Computed values

rev-vdW-DF2 gives CHCCCH/Rh(100) (remark: this method missed its lab check on binding energies) an adsorption Gibbs free energy ΔG_ads(T, p) at T = 200 °C and p = 10 Pa, harmonic approximation of -3.70 eV, an adsorption Gibbs free energy ΔG_ads(T, p) at T = 300 °C and p = 10 Pa, harmonic approximation of -3.41 eV and an adsorption Gibbs free energy ΔG_ads(T, p) at T = 400 °C and p = 10 Pa, harmonic approximation of -3.13 eV.

r²SCAN+rVV10//rev-vdW-DF2 predicts that SiF2I2/Ti5Si3(0001) with mixed Si/Ti termination (remark: the same calculation in rev-vdW-DF2 missed its lab check on binding energies; run without spin, with rev-vdW-DF2's change with spin added; the program warned about an electronic state; an adsorbate has partly split) has an adsorption Gibbs free energy ΔG_ads(T, p) at T = 200 °C and p = 10 Pa, harmonic approximation of -1.38 eV, an adsorption Gibbs free energy ΔG_ads(T, p) at T = 300 °C and p = 10 Pa, harmonic approximation of -1.12 eV and an adsorption Gibbs free energy ΔG_ads(T, p) at T = 400 °C and p = 10 Pa, harmonic approximation of -0.85 eV.